First-principles data

compound & space group & theory & formation energy referenced to the C2/m phases of InBr$_{3}$ and YBr$_{3}$ [meV/atom] \\
\hline
monoclinic Br$_{6}$InY & C2, No. 5 & r²SCAN+rVV10 & 12.41 \\